First-principles data

bare Cu(111), HCOOH adsorbed, 0.88 nm² cell by r²SCAN+rVV10 -> shortest distance from the molecule's O to the surface's Cu 2.12 Å, net Bader charge of the adsorbed molecule -0.05 e